When Mg₂Hg₂Zn₃S₇ in Cm is calculated with HSE06, the length of lattice vector a is 28.50 angstrom, the unit-cell parameter b is 3.973 angstrom, the c is 5.619 angstrom, the ρ is 4.633 g cm⁻³, the average nearest-neighbor distance is 2.391 angstrom and the β (conventional cell) is 101.3 deg.

We ran HSE06 on Se substituting for I in ThPbI6 in P-31c (1 in 24) and found that its length of lattice vector a is 7.845 angstrom, its c is 14.06 angstrom, its avg. dopant–NN distance (2 neighbors) is 2.900 angstrom and its change in cell volume per atom is -0.695 %.

When a (100) film of Rb2NaMnF6 (about 12 Å thick) is calculated with GGA-PBEsol, the length of lattice vector a is 5.873 angstrom, the unit-cell parameter b is 8.738 angstrom, the average nearest-neighbor distance is 2.143 angstrom and the thickness between the outermost atoms is 11.24 angstrom.

We ran GGA-PBEsol on Ir replacing Co (Ir_Co) (site 4 of 4) in Fe₂Co₃ in P6̄m2 (doped with 16.7% iridium) and found that its length of lattice vector a is 2.531 angstrom, its c is 20.40 angstrom, its avg. dopant–NN distance (12 neighbors) is 2.560 angstrom and its change in cell volume per atom is 11.26 %.

We ran HSE06 on C replacing O (C_O) (4-fold site) in fergusonite YNbO₄ in C2/c (substituted fraction x = 1/16) and found that its length of lattice vector a is 7.068 angstrom, its unit-cell parameter b is 10.99 angstrom, its c is 5.093 angstrom, its average distance from the dopant site to its nearest neighbor is 2.052 angstrom and its change in cell volume per atom is 1.902 %.

We ran r²SCAN on Au₄Si in C222₁ and found that its length of lattice vector a is 5.971 angstrom, its unit-cell parameter b is 7.818 angstrom, its c is 7.856 angstrom, its ρ is 14.78 g cm⁻³, its average nearest-neighbor distance is 2.480 angstrom and its minimum distance between any two atoms is 2.467 angstrom.

When Cl replacing N (Cl_N) in SiN₂ in Pa3̄ (substituted fraction x = 1/16) is calculated with HSE06, the length of lattice vector a is 4.517 angstrom, the average distance from the dopant site to its nearest neighbor is 2.028 angstrom and the change in cell volume per atom is 6.800 %.

We ran r²SCAN on Ca₄HfNb₃N₈ in R3̄m and found that its length of lattice vector a is 6.397 angstrom and its c is 16.66 angstrom.

We ran r²SCAN on Al substituting for In (next to 2 As and 2 P) in In2Ga4PAs5 in Cm (1 in 6) and found that its length of lattice vector a is 13.49 angstrom, its unit-cell parameter b is 4.064 angstrom, its c is 11.53 angstrom, its avg. dopant–NN distance (4 neighbors) is 2.441 angstrom and its change in cell volume per atom is -1.258 %.

We ran r²SCAN on Ti₃Cu₄Al in Pmm2 and found that its length of lattice vector a is 3.020 angstrom, its unit-cell parameter b is 6.191 angstrom and its c is 5.913 angstrom.

When Li replacing Ge (Li_Ge) in GeS₂ in P4₂/nmc (substituted fraction x = 1/8) is calculated with r2SCAN+D3(BJ), the length of lattice vector a is 3.432 angstrom, the c is 11.11 angstrom, the avg. dopant–NN distance (4 neighbors) is 2.285 angstrom and the change in cell volume per atom is -1.202 %.

We ran r²SCAN on Cl replacing S (Cl_S) (site 2 of 3) in ordered CdS₀.₆Te₀.₄ in R3m (substituted fraction x = 1/12) and found that its length of lattice vector a is 4.377 angstrom, its c is 53.38 angstrom, its avg. dopant–NN distance (4 neighbors) is 2.839 angstrom and its change in cell volume per atom is 1.569 %.

We ran r²SCAN on Ti4AgZn in P4/mmm and found that its length of lattice vector a is 2.985 angstrom, its c is 11.16 angstrom, its ρ is 6.089 g cm⁻³, its average nearest-neighbor distance is 2.787 angstrom and its minimum distance between any two atoms is 2.738 angstrom.

When Zr₆N in P3̄1m is calculated with r²SCAN, the length of lattice vector a is 5.684 angstrom, the c is 5.182 angstrom, the ρ is 6.428 g cm⁻³, the average nearest-neighbor distance is 2.258 angstrom and the mean nearest-neighbour distance of Zr is 2.258 angstrom.

We ran r²SCAN on Rh₅Zn₄Si in P4/mmm and found that its length of lattice vector a is 2.953 angstrom, its c is 15.04 angstrom, its ρ is 10.18 g cm⁻³, its average nearest-neighbor distance is 2.541 angstrom and its minimum distance between any two atoms is 2.499 angstrom.

When W replacing Nb (W_Nb) in Zr₂Ti₂NbN₅ in R3̄m (substituted fraction x = 1/4) is calculated with r²SCAN, the length of lattice vector a is 3.118 angstrom, the c is 38.33 angstrom, the avg. dopant–NN distance (6 neighbors) is 2.211 angstrom and the change in cell volume per atom is -0.297 %.